According to r2SCAN ΔSCF on r2SCAN+rVV10 geometries, a surface Al atom (bonded to 3 N, and to C of the adsorbate; 1.9 Å below the adsorbate-free surface's top heavy atom) beside intact adsorbed SiMe3(NMe2) on AlN(0001) surface with three F atoms per four surface Al atoms (at a coverage of 1.00/nm²) (remark: its lab check passed, but had no case like this; the slab has an unscreened polarization field; a bond of the surface opens) has an Al 2p3/2 core-level shift from the substrate line (final-state part only) of 0.06 eV.